DFT results

O₂ adsorbed on the Rh(100) surface
functional: RPBE//rev-vdW-DF2
remark: the same calculation in rev-vdW-DF2 missed its lab check on binding energies
harmonic Gibbs free energy of adsorption at 10 Pa and 200 °C: -0.07 eV
harmonic Gibbs free energy of adsorption at 10 Pa and 300 °C: 0.18 eV
harmonic Gibbs free energy of adsorption at 10 Pa and 400 °C: 0.42 eV

CH₃NCH₂ on Si-terminated Mo₅Si₃(110)
functional: RPBE//rev-vdW-DF2
remark: the same calculation in rev-vdW-DF2 missed its lab check on binding energies
harmonic Gibbs free energy of adsorption at 10 Pa and 200 °C: 0.25 eV
harmonic Gibbs free energy of adsorption at 10 Pa and 300 °C: 0.54 eV
harmonic Gibbs free energy of adsorption at 10 Pa and 400 °C: 0.83 eV

HCHO* on Al/Ru-terminated RuAl(110)
functional: RPBE//rev-vdW-DF2
remark: the same calculation in rev-vdW-DF2 missed its lab check on binding energies
harmonic Gibbs free energy of adsorption at 10 Pa and 200 °C: 0.37 eV
harmonic Gibbs free energy of adsorption at 10 Pa and 300 °C: 0.63 eV
harmonic Gibbs free energy of adsorption at 10 Pa and 400 °C: 0.89 eV

Al(CH₃CH(CH₂)CH₃)F₂/NiAl(100) (Al-terminated)
functional: RPBE//rev-vdW-DF2
remark: the same calculation in rev-vdW-DF2 missed its lab check on binding energies
harmonic Gibbs free energy of adsorption at 10 Pa and 200 °C: -0.35 eV
harmonic Gibbs free energy of adsorption at 10 Pa and 300 °C: -0.07 eV
harmonic Gibbs free energy of adsorption at 10 Pa and 400 °C: 0.21 eV

CH₃CHNH adsorbed on the Pt(111) surface
functional: r2SCAN+rVV10//rev-vdW-DF2
remark: the same calculation in rev-vdW-DF2 missed its lab check on binding energies
harmonic Gibbs free energy of adsorption at 10 Pa and 200 °C: -0.44 eV
harmonic Gibbs free energy of adsorption at 10 Pa and 300 °C: -0.15 eV
harmonic Gibbs free energy of adsorption at 10 Pa and 400 °C: 0.13 eV

CO on the Al/Cu-terminated (101) facet of the θ phase of CuAl₂
functional: optB88-vdW//rev-vdW-DF2
remark: the same calculation in rev-vdW-DF2 missed its lab check on binding energies
harmonic Gibbs free energy of adsorption at 10 Pa and 200 °C: 0.51 eV
harmonic Gibbs free energy of adsorption at 10 Pa and 300 °C: 0.76 eV
harmonic Gibbs free energy of adsorption at 10 Pa and 400 °C: 1.00 eV

CF₃CHO adsorbed on the Ir(100) surface
functional: r2SCAN+rVV10//rev-vdW-DF2
remark: the same calculation in rev-vdW-DF2 missed its lab check on binding energies
harmonic Gibbs free energy of adsorption at 10 Pa and 200 °C: -0.47 eV
harmonic Gibbs free energy of adsorption at 10 Pa and 300 °C: -0.18 eV
harmonic Gibbs free energy of adsorption at 10 Pa and 400 °C: 0.11 eV

SiF2 adsorbed on Si-terminated HfSi(210) (axes b < c < a)
functional: optB88-vdW//rev-vdW-DF2
remark: the same calculation in rev-vdW-DF2 missed its lab check on binding energies
harmonic Gibbs free energy of adsorption at 10 Pa and 200 °C: -0.57 eV
harmonic Gibbs free energy of adsorption at 10 Pa and 300 °C: -0.32 eV
harmonic Gibbs free energy of adsorption at 10 Pa and 400 °C: -0.06 eV